Simulation summary

LiCu2VS4 [Fmm2], temperature: 300 | Boltzmann equation in PET-MAD, on a structure that the potential relaxed and DFT didn't | mean LTC at room temperature (phonon Boltzmann equation, machine-learned force field): 5.87 W/(m K) | κL,avg (300 K, isotopically pure, BTE, MLIP): 5.91 W/(m K) | average phonon linewidth as a percentage of frequency at room temperature from a BTE calculation with a machine learning potential (MLP): 2.1 % | coherence (tunnelling) conductivity normalised to total κL at room temperature (BTE, MLIP force constants): 3 % | proportion of heat-carrying phonon scattering due to 4-phonon interactions at room temperature (Peierls-Boltzmann equation, machine-learning force field): 14 % | cutoff MFP giving half of the total lattice thermal conductivity at room temperature by the BTE with a machine-learned force field: 44.5 nm
LuAlO3 [Pnma], temperature: 300 | Boltzmann equation in PET-MAD, on a structure that the potential relaxed and DFT didn't | mean LTC at room temperature (phonon Boltzmann equation, machine-learned force field): 9.92 W/(m K) | largest eigenvalue of the κl tensor at room temperature (MLIP + BTE): 10.99 W/(m K) | lattice thermal conductivity along the least conductive direction at room temperature (BTE, machine-learned potential): 9.11 W/(m K) | κL anisotropy (max/min) at room temperature from the phonon BTE with an ML potential: 1.21 | κL,avg (300 K, isotopically pure, BTE, MLIP): 9.93 W/(m K) | average phonon linewidth as a percentage of frequency at room temperature from a BTE calculation with a machine learning potential (MLP): 1.5 %; vs lab value: thermal conductivity = 11 W/(m K) (perovskite, single crystal, 298 K, undoped, approximate average of literature data)
RbInC2O6 [R-3], temperature: 300 | Boltzmann equation in PET-MAD, on a structure that the potential relaxed and DFT didn't | mean LTC at room temperature (phonon Boltzmann equation, machine-learned force field): 1.75 W/(m K) | largest eigenvalue of the κl tensor at room temperature (MLIP + BTE): 2.10 W/(m K) | lattice thermal conductivity along the least conductive direction at room temperature (BTE, machine-learned potential): 1.04 W/(m K) | κL anisotropy (max/min) at room temperature from the phonon BTE with an ML potential: 2.01 | κL,avg (300 K, isotopically pure, BTE, MLIP): 1.77 W/(m K) | average phonon linewidth as a percentage of frequency at room temperature from a BTE calculation with a machine learning potential (MLP): 4.6 %
Th2O3S [P4/nmm], temperature: 300 | Boltzmann equation in PET-MAD, on a structure that the potential relaxed and DFT didn't | mean LTC at room temperature (phonon Boltzmann equation, machine-learned force field): 6.44 W/(m K) | largest eigenvalue of the κl tensor at room temperature (MLIP + BTE): 7.96 W/(m K) | lattice thermal conductivity along the least conductive direction at room temperature (BTE, machine-learned potential): 3.41 W/(m K) | κL anisotropy (max/min) at room temperature from the phonon BTE with an ML potential: 2.34 | κL,avg (300 K, isotopically pure, BTE, MLIP): 6.45 W/(m K) | average phonon linewidth as a percentage of frequency at room temperature from a BTE calculation with a machine learning potential (MLP): 2.1 %
CaBrCl [Pmn21], temperature: 300 | Boltzmann equation in PET-MAD, on a structure that the potential relaxed and DFT didn't | mean LTC at room temperature (phonon Boltzmann equation, machine-learned force field): 1.32 W/(m K) | largest eigenvalue of the κl tensor at room temperature (MLIP + BTE): 1.50 W/(m K) | lattice thermal conductivity along the least conductive direction at room temperature (BTE, machine-learned potential): 1.23 W/(m K) | κL anisotropy (max/min) at room temperature from the phonon BTE with an ML potential: 1.23 | κL,avg (300 K, isotopically pure, BTE, MLIP): 1.33 W/(m K) | average phonon linewidth as a percentage of frequency at room temperature from a BTE calculation with a machine learning potential (MLP): 3.8 %
Ba2HgAs2 [Ibam], temperature: 300 | Boltzmann equation in PET-MAD, on a structure that the potential relaxed and DFT didn't | mean LTC at room temperature (phonon Boltzmann equation, machine-learned force field): 0.59 W/(m K) | largest eigenvalue of the κl tensor at room temperature (MLIP + BTE): 0.64 W/(m K) | lattice thermal conductivity along the least conductive direction at room temperature (BTE, machine-learned potential): 0.55 W/(m K) | κL anisotropy (max/min) at room temperature from the phonon BTE with an ML potential: 1.17 | κL,avg (300 K, isotopically pure, BTE, MLIP): 0.59 W/(m K) | average phonon linewidth as a percentage of frequency at room temperature from a BTE calculation with a machine learning potential (MLP): 5.9 %
Na2Be2AsP [P-6m2], temperature: 300 | Boltzmann equation in PET-MAD, on a structure that the potential relaxed and DFT didn't | mean LTC at room temperature (phonon Boltzmann equation, machine-learned force field): 12.09 W/(m K) | largest eigenvalue of the κl tensor at room temperature (MLIP + BTE): 16.93 W/(m K) | lattice thermal conductivity along the least conductive direction at room temperature (BTE, machine-learned potential): 2.40 W/(m K) | κL anisotropy (max/min) at room temperature from the phonon BTE with an ML potential: 7.07 | κL,avg (300 K, isotopically pure, BTE, MLIP): 12.09 W/(m K) | average phonon linewidth as a percentage of frequency at room temperature from a BTE calculation with a machine learning potential (MLP): 1.2 %
CsAg3Dy2S5 [Cmcm], temperature: 300 | Boltzmann equation in PET-OMat, on a structure that the potential relaxed and DFT didn't | mean LTC at room temperature (phonon Boltzmann equation, machine-learned force field): 0.93 W/(m K) | largest eigenvalue of the κl tensor at room temperature (MLIP + BTE): 1.23 W/(m K) | lattice thermal conductivity along the least conductive direction at room temperature (BTE, machine-learned potential): 0.69 W/(m K) | κL anisotropy (max/min) at room temperature from the phonon BTE with an ML potential: 1.78 | κL,avg (300 K, isotopically pure, BTE, MLIP): 0.93 W/(m K) | average phonon linewidth as a percentage of frequency at room temperature from a BTE calculation with a machine learning potential (MLP): 6.3 %
K2SiP2 [Ibam], temperature: 300 | Boltzmann equation in PET-MAD, on a structure that the potential relaxed and DFT didn't | mean LTC at room temperature (phonon Boltzmann equation, machine-learned force field): 2.40 W/(m K) | largest eigenvalue of the κl tensor at room temperature (MLIP + BTE): 4.48 W/(m K) | lattice thermal conductivity along the least conductive direction at room temperature (BTE, machine-learned potential): 1.16 W/(m K) | κL anisotropy (max/min) at room temperature from the phonon BTE with an ML potential: 3.86 | κL,avg (300 K, isotopically pure, BTE, MLIP): 2.42 W/(m K) | average phonon linewidth as a percentage of frequency at room temperature from a BTE calculation with a machine learning potential (MLP): 2.3 %
KNa2CuO2 [Pnnm], temperature: 300 | Boltzmann equation in PET-MAD, on a structure that the potential relaxed and DFT didn't | mean LTC at room temperature (phonon Boltzmann equation, machine-learned force field): 2.01 W/(m K) | largest eigenvalue of the κl tensor at room temperature (MLIP + BTE): 2.21 W/(m K) | lattice thermal conductivity along the least conductive direction at room temperature (BTE, machine-learned potential): 1.74 W/(m K) | κL anisotropy (max/min) at room temperature from the phonon BTE with an ML potential: 1.27 | κL,avg (300 K, isotopically pure, BTE, MLIP): 2.02 W/(m K) | average phonon linewidth as a percentage of frequency at room temperature from a BTE calculation with a machine learning potential (MLP): 4.5 %
SrCeO3 [Pnma], temperature: 300 | Boltzmann equation in PET-OMat, on a structure that the potential relaxed and DFT didn't | mean LTC at room temperature (phonon Boltzmann equation, machine-learned force field): 2.06 W/(m K) | largest eigenvalue of the κl tensor at room temperature (MLIP + BTE): 2.32 W/(m K) | lattice thermal conductivity along the least conductive direction at room temperature (BTE, machine-learned potential): 1.74 W/(m K) | κL anisotropy (max/min) at room temperature from the phonon BTE with an ML potential: 1.33 | κL,avg (300 K, isotopically pure, BTE, MLIP): 2.06 W/(m K) | average phonon linewidth as a percentage of frequency at room temperature from a BTE calculation with a machine learning potential (MLP): 5.4 %
Cs2BaP6 [P6/mmm], temperature: 300 | Boltzmann equation in PET-MAD, on a structure that the potential relaxed and DFT didn't | mean LTC at room temperature (phonon Boltzmann equation, machine-learned force field): 0.87 W/(m K) | largest eigenvalue of the κl tensor at room temperature (MLIP + BTE): 1.43 W/(m K) | lattice thermal conductivity along the least conductive direction at room temperature (BTE, machine-learned potential): 0.60 W/(m K) | κL anisotropy (max/min) at room temperature from the phonon BTE with an ML potential: 2.41 | κL,avg (300 K, isotopically pure, BTE, MLIP): 0.88 W/(m K) | average phonon linewidth as a percentage of frequency at room temperature from a BTE calculation with a machine learning potential (MLP): 6.5 %
HgZrP2O8 [I-4m2], temperature: 300 | Boltzmann equation in PET-MAD (on a structure that the potential relaxed and DFT didn't) | mean LTC at room temperature (phonon Boltzmann equation, machine-learned force field): 5.40 W/(m K) | largest eigenvalue of the κl tensor at room temperature (MLIP + BTE): 7.20 W/(m K) | lattice thermal conductivity along the least conductive direction at room temperature (BTE, machine-learned potential): 4.50 W/(m K) | κL anisotropy (max/min) at room temperature from the phonon BTE with an ML potential: 1.60 | κL,avg (300 K, isotopically pure, BTE, MLIP): 5.50 W/(m K) | average phonon linewidth as a percentage of frequency at room temperature from a BTE calculation with a machine learning potential (MLP): 1.8 %
half-Heusler VRuSb [F-43m], temperature: 300 | Boltzmann equation in PET-MAD, on a structure that the potential relaxed and DFT didn't | mean LTC at room temperature (phonon Boltzmann equation, machine-learned force field): 12.16 W/(m K) | largest eigenvalue of the κl tensor at room temperature (MLIP + BTE): 12.16 W/(m K) | lattice thermal conductivity along the least conductive direction at room temperature (BTE, machine-learned potential): 12.16 W/(m K) | κL anisotropy (max/min) at room temperature from the phonon BTE with an ML potential: 1.00 | κL,avg (300 K, isotopically pure, BTE, MLIP): 12.36 W/(m K) | average phonon linewidth as a percentage of frequency at room temperature from a BTE calculation with a machine learning potential (MLP): 0.8 %
BaPdF6 [R-3], temperature: 300 | Boltzmann equation in PET-MAD, on a structure that the potential relaxed and DFT didn't | mean LTC at room temperature (phonon Boltzmann equation, machine-learned force field): 2.74 W/(m K) | largest eigenvalue of the κl tensor at room temperature (MLIP + BTE): 3.85 W/(m K) | lattice thermal conductivity along the least conductive direction at room temperature (BTE, machine-learned potential): 2.19 W/(m K) | κL anisotropy (max/min) at room temperature from the phonon BTE with an ML potential: 1.76 | κL,avg (300 K, isotopically pure, BTE, MLIP): 2.77 W/(m K) | average phonon linewidth as a percentage of frequency at room temperature from a BTE calculation with a machine learning potential (MLP): 2.7 %
CaPtO3 [Cmcm], temperature: 300 | Boltzmann equation in PET-MAD, on a structure that the potential relaxed and DFT didn't | mean LTC at room temperature (phonon Boltzmann equation, machine-learned force field): 27.99 W/(m K) | κL,avg (300 K, isotopically pure, BTE, MLIP): 28.43 W/(m K) | average phonon linewidth as a percentage of frequency at room temperature from a BTE calculation with a machine learning potential (MLP): 0.7 % | coherence (tunnelling) conductivity normalised to total κL at room temperature (BTE, MLIP force constants): 1 % | proportion of heat-carrying phonon scattering due to 4-phonon interactions at room temperature (Peierls-Boltzmann equation, machine-learning force field): 5 % | cutoff MFP giving half of the total lattice thermal conductivity at room temperature by the BTE with a machine-learned force field: 48.2 nm
Pb2Pt3O8 [R-3m], temperature: 300 | Boltzmann equation in PET-MAD, on a structure that the potential relaxed and DFT didn't | mean LTC at room temperature (phonon Boltzmann equation, machine-learned force field): 7.20 W/(m K) | largest eigenvalue of the κl tensor at room temperature (MLIP + BTE): 9.55 W/(m K) | lattice thermal conductivity along the least conductive direction at room temperature (BTE, machine-learned potential): 2.50 W/(m K) | κL anisotropy (max/min) at room temperature from the phonon BTE with an ML potential: 3.82 | κL,avg (300 K, isotopically pure, BTE, MLIP): 7.23 W/(m K) | average phonon linewidth as a percentage of frequency at room temperature from a BTE calculation with a machine learning potential (MLP): 1.2 %
K3GaP2 [Ibam], temperature: 300 | Boltzmann equation in PET-OMAD (on a structure that the potential relaxed and DFT didn't) | mean LTC at room temperature (phonon Boltzmann equation, machine-learned force field): 0.90 W/(m K) | largest eigenvalue of the κl tensor at room temperature (MLIP + BTE): 1.20 W/(m K) | lattice thermal conductivity along the least conductive direction at room temperature (BTE, machine-learned potential): 0.70 W/(m K) | κL anisotropy (max/min) at room temperature from the phonon BTE with an ML potential: 1.64 | κL,avg (300 K, isotopically pure, BTE, MLIP): 0.90 W/(m K) | average phonon linewidth as a percentage of frequency at room temperature from a BTE calculation with a machine learning potential (MLP): 4.4 %
GaAsO3 [Pnma], temperature: 300 | Boltzmann equation in PET-MAD, on a structure that the potential relaxed and DFT didn't | mean LTC at room temperature (phonon Boltzmann equation, machine-learned force field): 5.45 W/(m K) | largest eigenvalue of the κl tensor at room temperature (MLIP + BTE): 6.00 W/(m K) | lattice thermal conductivity along the least conductive direction at room temperature (BTE, machine-learned potential): 5.01 W/(m K) | κL anisotropy (max/min) at room temperature from the phonon BTE with an ML potential: 1.20 | κL,avg (300 K, isotopically pure, BTE, MLIP): 5.47 W/(m K) | average phonon linewidth as a percentage of frequency at room temperature from a BTE calculation with a machine learning potential (MLP): 2.8 %
Th2AsO3 [C2/m], temperature: 300 | Boltzmann equation in PET-MAD (on a structure that the potential relaxed and DFT didn't) | mean LTC at room temperature (phonon Boltzmann equation, machine-learned force field): 5.90 W/(m K) | largest eigenvalue of the κl tensor at room temperature (MLIP + BTE): 7.70 W/(m K) | lattice thermal conductivity along the least conductive direction at room temperature (BTE, machine-learned potential): 2.90 W/(m K) | κL anisotropy (max/min) at room temperature from the phonon BTE with an ML potential: 2.68 | κL,avg (300 K, isotopically pure, BTE, MLIP): 5.90 W/(m K) | average phonon linewidth as a percentage of frequency at room temperature from a BTE calculation with a machine learning potential (MLP): 2.0 %
PdSeS [P212121], temperature: 300 | Boltzmann equation in PET-MAD, on a structure that the potential relaxed and DFT didn't | mean LTC at room temperature (phonon Boltzmann equation, machine-learned force field): 10.09 W/(m K) | κL,avg (300 K, isotopically pure, BTE, MLIP): 10.45 W/(m K) | average phonon linewidth as a percentage of frequency at room temperature from a BTE calculation with a machine learning potential (MLP): 0.9 % | coherence (tunnelling) conductivity normalised to total κL at room temperature (BTE, MLIP force constants): 1 % | proportion of heat-carrying phonon scattering due to 4-phonon interactions at room temperature (Peierls-Boltzmann equation, machine-learning force field): 12 % | cutoff MFP giving half of the total lattice thermal conductivity at room temperature by the BTE with a machine-learned force field: 52.5 nm
Na2PtS2 [Cmc21], temperature: 300 | Boltzmann equation in PET-MAD, on a structure that the potential relaxed and DFT didn't | mean LTC at room temperature (phonon Boltzmann equation, machine-learned force field): 2.39 W/(m K) | largest eigenvalue of the κl tensor at room temperature (MLIP + BTE): 5.43 W/(m K) | lattice thermal conductivity along the least conductive direction at room temperature (BTE, machine-learned potential): 0.76 W/(m K) | κL anisotropy (max/min) at room temperature from the phonon BTE with an ML potential: 7.18 | κL,avg (300 K, isotopically pure, BTE, MLIP): 2.40 W/(m K) | average phonon linewidth as a percentage of frequency at room temperature from a BTE calculation with a machine learning potential (MLP): 3.9 %
MgPtO3 [R-3], temperature: 300, grain: 20 | Boltzmann equation in PET-MAD, on a structure that the potential relaxed and DFT didn't | mean LTC at room temperature (phonon Boltzmann equation, machine-learned force field): 18.48 W/(m K) | largest eigenvalue of the κl tensor at room temperature (MLIP + BTE): 21.42 W/(m K) | lattice thermal conductivity along the least conductive direction at room temperature (BTE, machine-learned potential): 12.59 W/(m K) | κL anisotropy (max/min) at room temperature from the phonon BTE with an ML potential: 1.70 | κL,avg (300 K, isotopically pure, BTE, MLIP): 18.66 W/(m K) | average phonon linewidth as a percentage of frequency at room temperature from a BTE calculation with a machine learning potential (MLP): 1.0 %
CdGeP2O8 [C2/m], temperature: 300 | Boltzmann equation in PET-MAD (on a structure that the potential relaxed and DFT didn't) | mean LTC at room temperature (phonon Boltzmann equation, machine-learned force field): 4.40 W/(m K) | largest eigenvalue of the κl tensor at room temperature (MLIP + BTE): 6.20 W/(m K) | lattice thermal conductivity along the least conductive direction at room temperature (BTE, machine-learned potential): 2.10 W/(m K) | κL anisotropy (max/min) at room temperature from the phonon BTE with an ML potential: 3.01 | κL,avg (300 K, isotopically pure, BTE, MLIP): 4.50 W/(m K) | average phonon linewidth as a percentage of frequency at room temperature from a BTE calculation with a machine learning potential (MLP): 2.3 %
MgTeO4 [Cmmm], temperature: 300 | Boltzmann equation in PET-MAD (on a structure that the potential relaxed and DFT didn't) | mean LTC at room temperature (phonon Boltzmann equation, machine-learned force field): 28.80 W/(m K) | largest eigenvalue of the κl tensor at room temperature (MLIP + BTE): 48.10 W/(m K) | lattice thermal conductivity along the least conductive direction at room temperature (BTE, machine-learned potential): 10.8 W/(m K) | κL anisotropy (max/min) at room temperature from the phonon BTE with an ML potential: 4.43 | κL,avg (300 K, isotopically pure, BTE, MLIP): 29.70 W/(m K) | average phonon linewidth as a percentage of frequency at room temperature from a BTE calculation with a machine learning potential (MLP): 1.1 %
CaB2O4 [C2/c], temperature: 300 | Boltzmann equation in PET-MAD, on a structure that the potential relaxed and DFT didn't | mean LTC at room temperature (phonon Boltzmann equation, machine-learned force field): 5.00 W/(m K) | largest eigenvalue of the κl tensor at room temperature (MLIP + BTE): 9.12 W/(m K) | lattice thermal conductivity along the least conductive direction at room temperature (BTE, machine-learned potential): 2.25 W/(m K) | κL anisotropy (max/min) at room temperature from the phonon BTE with an ML potential: 4.06 | κL,avg (300 K, isotopically pure, BTE, MLIP): 5.21 W/(m K) | average phonon linewidth as a percentage of frequency at room temperature from a BTE calculation with a machine learning potential (MLP): 3.9 %
CaIBr [Pnma], temperature: 300 | Boltzmann equation in PET-MAD, on a structure that the potential relaxed and DFT didn't | mean LTC at room temperature (phonon Boltzmann equation, machine-learned force field): 1.04 W/(m K) | largest eigenvalue of the κl tensor at room temperature (MLIP + BTE): 1.77 W/(m K) | lattice thermal conductivity along the least conductive direction at room temperature (BTE, machine-learned potential): 0.54 W/(m K) | κL anisotropy (max/min) at room temperature from the phonon BTE with an ML potential: 3.27 | κL,avg (300 K, isotopically pure, BTE, MLIP): 1.04 W/(m K) | average phonon linewidth as a percentage of frequency at room temperature from a BTE calculation with a machine learning potential (MLP): 3.0 %
chalcopyrite MgGeP2, temperature: 300 | Boltzmann equation in PET-OMAD (on a structure that the potential relaxed and DFT didn't) | mean LTC at room temperature (phonon Boltzmann equation, machine-learned force field): 14.10 W/(m K) | largest eigenvalue of the κl tensor at room temperature (MLIP + BTE): 14.70 W/(m K) | lattice thermal conductivity along the least conductive direction at room temperature (BTE, machine-learned potential): 13.8 W/(m K) | κL anisotropy (max/min) at room temperature from the phonon BTE with an ML potential: 1.07 | κL,avg (300 K, isotopically pure, BTE, MLIP): 14.60 W/(m K) | average phonon linewidth as a percentage of frequency at room temperature from a BTE calculation with a machine learning potential (MLP): 1.0 %
ZrO2 [P42/nmc], temperature: 300 | Boltzmann equation in PET-OMAD (on a structure that the potential relaxed and DFT didn't) | mean LTC at room temperature (phonon Boltzmann equation, machine-learned force field): 5.50 W/(m K) | largest eigenvalue of the κl tensor at room temperature (MLIP + BTE): 6.20 W/(m K) | lattice thermal conductivity along the least conductive direction at room temperature (BTE, machine-learned potential): 4.30 W/(m K) | κL anisotropy (max/min) at room temperature from the phonon BTE with an ML potential: 1.43 | κL,avg (300 K, isotopically pure, BTE, MLIP): 5.60 W/(m K) | average phonon linewidth as a percentage of frequency at room temperature from a BTE calculation with a machine learning potential (MLP): 4.9 %; vs lab value: thermal conductivity = 2.3 W/(m K) (TZP ceramic)
half-Heusler LiCdAs [F-43m], temperature: 300, grain: 50 | Boltzmann equation in PET-MAD (on a structure that the potential relaxed and DFT didn't) | mean LTC at room temperature (phonon Boltzmann equation, machine-learned force field): 6.70 W/(m K) | largest eigenvalue of the κl tensor at room temperature (MLIP + BTE): 6.70 W/(m K) | lattice thermal conductivity along the least conductive direction at room temperature (BTE, machine-learned potential): 6.70 W/(m K) | κL anisotropy (max/min) at room temperature from the phonon BTE with an ML potential: 1.00 | κL,avg (300 K, isotopically pure, BTE, MLIP): 7.00 W/(m K) | average phonon linewidth as a percentage of frequency at room temperature from a BTE calculation with a machine learning potential (MLP): 2.2 %
Li2CN2 [I4/mmm], temperature: 300 | Boltzmann equation in PET-MAD (on a structure that the potential relaxed and DFT didn't) | mean LTC at room temperature (phonon Boltzmann equation, machine-learned force field): 15.40 W/(m K) | largest eigenvalue of the κl tensor at room temperature (MLIP + BTE): 17.50 W/(m K) | lattice thermal conductivity along the least conductive direction at room temperature (BTE, machine-learned potential): 11.1 W/(m K) | κL anisotropy (max/min) at room temperature from the phonon BTE with an ML potential: 1.58 | κL,avg (300 K, isotopically pure, BTE, MLIP): 15.70 W/(m K) | average phonon linewidth as a percentage of frequency at room temperature from a BTE calculation with a machine learning potential (MLP): 1.7 %
Li5PS4Br2 [Pmn21], temperature: 300 | Boltzmann equation in PET-MAD, on a structure that the potential relaxed and DFT didn't | mean LTC at room temperature (phonon Boltzmann equation, machine-learned force field): 2.14 W/(m K) | largest eigenvalue of the κl tensor at room temperature (MLIP + BTE): 2.45 W/(m K) | lattice thermal conductivity along the least conductive direction at room temperature (BTE, machine-learned potential): 1.89 W/(m K) | κL anisotropy (max/min) at room temperature from the phonon BTE with an ML potential: 1.30 | κL,avg (300 K, isotopically pure, BTE, MLIP): 2.16 W/(m K) | average phonon linewidth as a percentage of frequency at room temperature from a BTE calculation with a machine learning potential (MLP): 2.6 %